DFT results

According to r2SCAN+rVV10, Cs₂Rb₃InBr₆ in C2/m has an n-type DOS effective mass of 1.0 m0, a 300 K effective density of conduction-band states NC of 2.6e+19 cm^-3, an energy separation to the next conduction band of 0.47 eV, an effective mass (holes) of 7.8 m0, a valence band DOS mass of 9.9 m0 and an effective density of states at the valence band edge at 300 K of 7.8e+20 cm^-3.
According to r2SCAN+rVV10, C₂₄H₁₈Cl₄N₂O₈ in P1̄ has an n-type DOS effective mass of 17 m0, a 300 K effective density of conduction-band states NC of 1.7e+21 cm^-3, an energy separation to the next conduction band of 0.80 eV, an effective mass (holes) of 27 m0, a valence band DOS mass of 14 m0 and an effective density of states at the valence band edge at 300 K of 1.3e+21 cm^-3.
At the r²SCAN level, Er₃CrS₆ in Pnnm shows an n-type DOS effective mass of 0.30 m0, a 300 K effective density of conduction-band states NC of 4e+18 cm^-3, an energy offset of the next same-spin conduction band of 0.24 eV, an exchange splitting between the conduction band minima of the two spin channels of 0.38 eV, an effective mass (holes) of 0.84 m0 and a valence band DOS mass of 0.72 m0.
At the r²SCAN level, AlRuF₆ in R3̄ shows an n-type DOS effective mass of 36 m0, a 300 K effective density of conduction-band states NC of 5.4e+21 cm^-3, an energy offset of the next same-spin conduction band of 1.61 eV, an exchange splitting between the conduction band minima of the two spin channels of 1.32 eV, an effective mass (holes) of 28 m0 and a valence band DOS mass of 25 m0.
According to r2SCAN+U, FeV₂O₆ in P2₁/c has an n-type DOS effective mass of 15 m0, a 300 K effective density of conduction-band states NC of 1.4e+21 cm^-3, an energy offset of the next same-spin conduction band of 0.00 eV, an effective mass (holes) of 29 m0, a valence band DOS mass of 14 m0 and an effective density of states at the valence band edge at 300 K of 1.3e+21 cm^-3.
At the r2SCAN+rVV10 level, CaPTe3 in P21/c shows an n-type DOS effective mass of 2.7 m0, a 300 K effective density of conduction-band states NC of 1.1e+20 cm^-3, an energy separation to the next conduction band of 0.00 eV, an effective mass (holes) of 1.1 m0, a valence band DOS mass of 2.9 m0 and an effective density of states at the valence band edge at 300 K of 1.3e+20 cm^-3.
According to r²SCAN, Cd₂ClF₃ in Cmcm has an n-type DOS effective mass of 0.40 m0, a 300 K effective density of conduction-band states NC of 6.3e+18 cm^-3, an energy separation to the next conduction band of 2.94 eV, an effective mass (holes) of 2.5 m0, a valence band DOS mass of 4.3 m0 and an effective density of states at the valence band edge at 300 K of 2.3e+20 cm^-3.
At the r²SCAN level, K5TcO4Cl2 in Amm2 shows an n-type DOS effective mass of 4.0 m0, a 300 K effective density of conduction-band states NC of 2e+20 cm^-3, an energy offset of the next same-spin conduction band of 0.02 eV, a valence band DOS mass of 16 m0, an effective density of states at the valence band edge at 300 K of 1.7e+21 cm^-3 and a VB1–VB2 splitting in the spin channel of the VBM of 0.12 eV.
At the r2SCAN+rVV10 level, C18H8N2 in P21/c shows an n-type DOS effective mass of 7.1 m0, a 300 K effective density of conduction-band states NC of 4.7e+20 cm^-3, an energy separation to the next conduction band of 0.00 eV, an effective mass (holes) of 7.9 m0, a valence band DOS mass of 9.7 m0 and an effective density of states at the valence band edge at 300 K of 7.6e+20 cm^-3.
At the r²SCAN level, Fr₂NaRh₃F₁₂ in R3̄m shows an n-type DOS effective mass of 13 m0, a 300 K effective density of conduction-band states NC of 1.1e+21 cm^-3, an energy separation to the next conduction band of 0.00 eV, an effective mass (holes) of 8.4 m0, a valence band DOS mass of 24 m0 and an effective density of states at the valence band edge at 300 K of 2.9e+21 cm^-3.
At the r²SCAN level, Sr₃NF₃ in Pm3̄m shows an n-type DOS effective mass of 0.44 m0, a 300 K effective density of conduction-band states NC of 7.4e+18 cm^-3, an energy separation to the next conduction band of 0.57 eV, an effective mass (holes) of 0.71 m0, a valence band DOS mass of 1.7 m0 and an effective density of states at the valence band edge at 300 K of 5.7e+19 cm^-3.
At the r²SCAN level, NaTl₃(SeO₄)₂ in P3̄m1 shows an n-type DOS effective mass of 1.1 m0, a 300 K effective density of conduction-band states NC of 3.1e+19 cm^-3, an energy separation to the next conduction band of 0.59 eV, an effective mass (holes) of 1.5 m0, a valence band DOS mass of 5.9 m0 and an effective density of states at the valence band edge at 300 K of 3.6e+20 cm^-3.
According to r²SCAN, CaGa₂O(BO₃)₂ in R32 has an n-type DOS effective mass of 0.56 m0, a 300 K effective density of conduction-band states NC of 1.1e+19 cm^-3, an energy separation to the next conduction band of 2.54 eV, an effective mass (holes) of 23 m0, a valence band DOS mass of 27 m0 and an effective density of states at the valence band edge at 300 K of 3.5e+21 cm^-3.
According to r2SCAN+rVV10, AgHg(BF4)F2 in P1 has an n-type DOS effective mass of 0.80 m0, a 300 K effective density of conduction-band states NC of 1.8e+19 cm^-3, an energy separation to the next conduction band of 3.51 eV, an effective mass (holes) of 37 m0, a valence band DOS mass of 26 m0 and an effective density of states at the valence band edge at 300 K of 3.4e+21 cm^-3.
At the r²SCAN level, NaZnPO4 in P21/c shows an n-type DOS effective mass of 0.50 m0, a 300 K effective density of conduction-band states NC of 8.8e+18 cm^-3, an energy separation to the next conduction band of 1.48 eV, an effective mass (holes) of 5.7 m0, a valence band DOS mass of 7.7 m0 and an effective density of states at the valence band edge at 300 K of 5.3e+20 cm^-3.
According to r²SCAN, LiAgP₂S₆ in C2/c has an n-type DOS effective mass of 1.4 m0, a 300 K effective density of conduction-band states NC of 4e+19 cm^-3, an energy separation to the next conduction band of 0.12 eV, an effective mass (holes) of 1.9 m0, a valence band DOS mass of 3.5 m0 and an effective density of states at the valence band edge at 300 K of 1.6e+20 cm^-3.
According to r²SCAN, Mg₄TiN₄ in P1̄ has an n-type DOS effective mass of 0.52 m0, a 300 K effective density of conduction-band states NC of 9.4e+18 cm^-3, an energy separation to the next conduction band of 0.71 eV, an effective mass (holes) of 3.6 m0, a valence band DOS mass of 4.9 m0 and an effective density of states at the valence band edge at 300 K of 2.8e+20 cm^-3.
At the r2SCAN+U+rVV10 level, KPbMnBr6 in P-31c shows an n-type DOS effective mass of 0.76 m0, a 300 K effective density of conduction-band states NC of 1.7e+19 cm^-3, an energy offset of the next same-spin conduction band of 0.00 eV, an exchange splitting between the conduction band minima of the two spin channels of 4.10 eV, an effective mass (holes) of 10 m0 and a valence band DOS mass of 10 m0.
At the r²SCAN level, cotunnite-type MgH₂ shows an n-type DOS effective mass of 1.4 m0, a 300 K effective density of conduction-band states NC of 3.9e+19 cm^-3, an energy separation to the next conduction band of 0.00 eV, an effective mass (holes) of 0.59 m0, a valence band DOS mass of 1.1 m0 and an effective density of states at the valence band edge at 300 K of 3e+19 cm^-3.
According to r²SCAN, MgHfO3 in R-3 has an n-type DOS effective mass of 12 m0, a 300 K effective density of conduction-band states NC of 1e+21 cm^-3, an energy separation to the next conduction band of 0.25 eV, an effective mass (holes) of 4.4 m0, a valence band DOS mass of 19 m0 and an effective density of states at the valence band edge at 300 K of 2.1e+21 cm^-3.
At the r²SCAN level, CuPt₂S₄ in P2/m shows an n-type DOS effective mass of 0.34 m0, a 300 K effective density of conduction-band states NC of 4.9e+18 cm^-3, an energy separation to the next conduction band of 0.16 eV, an effective mass (holes) of 0.77 m0, a valence band DOS mass of 0.97 m0 and an effective density of states at the valence band edge at 300 K of 2.4e+19 cm^-3.
At the r2SCAN+U+rVV10 level, Rb₂CrCl₄F₂ in Fmmm shows an n-type DOS effective mass of 8.9 m0, a 300 K effective density of conduction-band states NC of 6.6e+20 cm^-3, an energy offset of the next same-spin conduction band of 1.49 eV, an effective mass (holes) of 1.6 m0, a valence band DOS mass of 2.8 m0 and an effective density of states at the valence band edge at 300 K of 1.2e+20 cm^-3.
At the r2SCAN+rVV10 level, K4La3NpS8 in R-3m shows an n-type DOS effective mass of 0.42 m0, a 300 K effective density of conduction-band states NC of 6.9e+18 cm^-3, an energy offset of the next same-spin conduction band of 0.06 eV, an exchange splitting between the conduction band minima of the two spin channels of 0.15 eV, an effective mass (holes) of 4.0 m0 and a valence band DOS mass of 4.6 m0.
According to r²SCAN, Na₃Ag₃CuCl₈ in C2/m has an n-type DOS effective mass of 15 m0, a 300 K effective density of conduction-band states NC of 1.4e+21 cm^-3, an energy offset of the next same-spin conduction band of 2.66 eV, an effective mass (holes) of 2.5 m0, a valence band DOS mass of 3.8 m0 and an effective density of states at the valence band edge at 300 K of 1.9e+20 cm^-3.